First-principles data

| crystal | space group | case | functional | remark | result |
|---|---|---|---|---|---|
| an isolated pair of neutral Zn and Nb atoms | - | lowest electronic state found, relative to the separate atoms | scalar-relativistic r2SCAN | not checked against measurements | two-body interaction energy at 1.3 Å separation 35.96 eV; two-body interaction energy at 1.4 Å separation 23.89 eV; two-body interaction energy at 1.5 Å separation 15.88 eV; two-body interaction energy at 1.6 Å separation 10.53 eV; two-body interaction energy at 1.8 Å separation 4.403 eV; two-body interaction energy at 2 Å separation 1.523 eV |
| gaseous Te2⁻ | - | doublet, anion of: ditellurium | ωB97X-D3(BJ) | - | ZPE 0.016 eV; harmonic frequency 251 cm⁻¹ |
| gas-phase dissociation SnMe2(OH)2⁺ → SnMe2(OH)⁺ + OH | - | - | ωB97M-V//ωB97X-D3(BJ) | not checked against measurements | ΔE of dissociation at 0 K 1.10 eV |
| ZrNiGa | #189 | - | r2SCAN+SOC | not checked against measurements; the lattice has imaginary phonons at 295 K in one or more functionals | total Fermi surface area, summed over both spins 12.2 Å⁻²; ⟨v_F⟩ 4.24 ×10⁵ m/s; Fermi-level DOS per atom 0.285 states/(eV atom) |
| amorphous gallium-zinc oxide (1:1 Ga:Zn) | - | Ga atom (bonded to 4 O; 2.97 Å from the defect) at an O vacancy holding one H (charge +1; as H on metal; the missing O was bonded to 2 Ga and 2 Zn; nearest metals Zn at 1.8 Å, Zn at 2.0 Å, Ga at 2.5 Å, Zn at 3.0 Å and Ga at 3.0 Å) | r2SCAN meta-GGA | not checked against measurements; a learned potential made the glass; without the cell's charged background, about 0.2 eV higher per unit of positive charge; with the core hole its sign may differ | Ga 1s XPS binding energy shift (initial-state approximation) referenced to the mean of all Ga sites in the defect-free film 0.12 eV; initial-state contribution to the Ga 1s binding energy shift, referenced to the same atom with no defect present 0.32 eV |
| an isolated pair of neutral Mg and Tc atoms | - | lowest electronic state found, relative to the separate atoms | scalar-relativistic ωB97M-V | not checked against measurements | two-body interaction energy at 1.1 Å separation 61.99 eV; two-body interaction energy at 1.2 Å separation 40.28 eV; two-body interaction energy at 1.3 Å separation 26.55 eV; two-body interaction energy at 1.4 Å separation 17.97 eV; two-body interaction energy at 1.5 Å separation 11.90 eV; two-body interaction energy at 1.6 Å separation 7.889 eV |
| oxygen-deficient La-doped rutile TiO2 (2 Ti-site La and 1 O vacancy in 8 f.u.) | - | lowest-energy arrangement identified, zero stress, space group P1, ideal rutile cell setting with a ≤ b | DFT (PBEsol) | not checked against measurements; the rutile cell is probably only metastable; the rutile cell is partly reconstructed | unit cell parameter a 5.105 Å; unit-cell dimension b 5.124 Å; c-axis lattice constant 3.043 Å; volume per formula unit 38.57 Å^3; max(abs(α − 90°), abs(β − 90°), abs(γ − 90°)) 13.5 deg |
| amorphous Ga2O3 | - | O atom (bonded to 3 Ga; 2.40 Å from the defect) at an O vacancy holding one H (charge -1; as H on metal; the missing O was bonded to 3 Ga; nearest metals Ga at 1.6 Å, Ga at 1.6 Å, Ga at 2.1 Å, Ga at 3.3 Å and Ga at 3.4 Å) | r2SCAN meta-GGA | such values missed their lab check; a learned potential made the glass; metals trap two of the electrons, and in HSE06 such forms are almost never as stable as charge +1 | electric quadrupole coupling constant C_Q of the O-17 nucleus 5.88 MHz; η (EFG) 0.22 |